First-principles data

## glassy InGaZnO$_4$, In atom (with a share of the trapped electrons; neighbours O at 2.13, 2.18, 2.22 and 2.23 Å; nearest metal Ga at 2.63 Å; 2.56 Å from the defect) at interstitial H (charge -1; as a hydroxyl; nearest metals Zn at 2.3 Å, Ga at 2.3 Å, In at 2.6 Å, Ga at 2.7 Å and Ga at 3.2 Å)
r2SCAN ΔSCF results
remark: not checked against measurements; a learned potential made the glass; it may ionize in a larger cell; metals trap two of the electrons, and in HSE06 such forms are almost never as stable as charge +1; includes a lasting rearrangement of the glass; without the cell's charged background, about 0.2 eV higher per unit of positive charge
core-level In 3d binding-energy shift (relative to its element's mean in the defect-free film): -0.48 eV